[PBEsol+D3(BJ)] ordered Mg0.5Hg0.5O (space group C2/c, no. 15) (remark: doubtful: it includes the strain energy of another functional's geometry): E_form = -1.6 eV per atom
[DFT (PBEsol)] ordered Mg2Sn0.25Ge0.75 (space group Pm-3m, no. 221): E_form = -0.3 eV per atom
[DFT (PBEsol)] ilmenite-type zinc metastannate (space group R-3, no. 148): E_form = -1.6 eV per atom
[r2SCAN meta-GGA] Pt-Pd-Ag-In compound PtPdAgIn (space group Pmmm, no. 47): E_form = -0.4 eV per atom
[HSE06 hybrid DFT] La2Ni4AsPN2 (space group Amm2, no. 38): E_form = -0.8 eV per atom
[rVV10] NbMoSe3Te (space group P3m1, no. 156): E_form = -0.5 eV per atom
[r²SCAN+rVV10] NbSn3S7Se (space group P3m1, no. 156): E_form = -0.7 eV per atom
[r2SCAN meta-GGA] Cs3RbPd2TeSe3 (space group P1): E_form = -1.0 eV per atom
[optB88-vdW] Ta-Mo-W compound TaMoW2 (space group Fm-3m, no. 225): E_form = -0.1 eV per atom
[PET-MAD-S 1.6 (machine-learned potential)] Cd-Pd-Au compound CdPdAu6 (space group I4/mmm, no. 139): E_form = -0.1 eV per atom
[rVV10] W2ReS5Te (space group Cm): E_form = -0.6 eV per atom
[r2SCAN meta-GGA] Pd-Pt-Pb compound Pd3PtPb4 (space group Pm, no. 6): E_form = -0.3 eV per atom
[r2SCAN meta-GGA] Sr-Zn-Au compound Sr4ZnAu (space group P4/mmm, no. 123): E_form = -0.3 eV per atom
[r²SCAN+rVV10] Hf-Ti-Al compound HfTi2Al4 (space group I4/mmm, no. 139): E_form = -0.4 eV per atom
[r²SCAN-L] gallium aluminum arsenide GaAl2As3 (space group P3m1, no. 156): E_form = -0.5 eV per atom
[rVV10] Mg2GeZnO4 (space group Pmm2): E_form = -2.0 eV per atom
[DFT (PBEsol)] LuGeS (space group P4/nmm): E_form = -1.4 eV per atom
[PET-MAD-S 1.6 (machine-learned potential)] Ca-Ag-Pd compound Ca8AgPd3 (space group P422, no. 89): E_form = -0.4 eV per atom
[DFT (PBEsol)] stannite Cu2HgSiTe4: E_form = -0.1 eV per atom
[HSE06 hybrid DFT] yttrium scandium nitride Y2Sc6N (space group Fm-3m, no. 225) (remark: doubtful: it includes the strain energy of another functional's geometry): E_form = -0.3 eV per atom
[PBEsol+D3] CsInO2 (space group R-3m): E_form = -1.7 eV per atom
[MACE-MPA-0 (machine-learned potential)] HfZr2SiO8 (space group P-42m, no. 111): E_form = -3.4 eV per atom
[HSE06 hybrid DFT] Sr2PdH4 (space group I4/mmm) (remark: doubtful: it includes the strain energy of another functional's geometry): E_form = -0.6 eV per atom
[HSE06 hybrid DFT] Nb-W compound NbW (space group Cmmm, no. 65) (remark: doubtful: it includes the strain energy of another functional's geometry): E_form = 0.0 eV per atom
[r2SCAN meta-GGA] ZrWSi (space group P-62m): E_form = -0.6 eV per atom
[PET-OMAD-S (machine-learned potential)] Ba2Sr2Mg4Si3Ge (space group I4mm): E_form = -0.5 eV per atom
[RPA@PBEsol] iron osmium rhodium germanide FeOsRhGe (space group F-43m, no. 216) (remark: doubtful: it includes the strain energy of another functional's geometry): E_form = -0.1 eV per atom
[HSE06 hybrid DFT] ordered Sn0.25Si0.25Ge0.5 (space group Pmm2, no. 25): E_form = 0.1 eV per atom
[rVV10] barium metatantalate (space group C2/m, no. 12) (remark: doubtful: it includes the strain energy of another functional's geometry): E_form = -3.2 eV per atom
[DFT (PBEsol)] W-Ir-Rh compound W2IrRh5 (space group Amm2, no. 38): E_form = -0.3 eV per atom
[r²SCAN+D3(BJ)] ordered SrS0.25Se0.75 (space group R-3m, no. 166): E_form = -2.4 eV per atom
[DFT (PBEsol)] Li2MgBr2Cl2 (space group Cmmm, no. 65): E_form = -1.8 eV per atom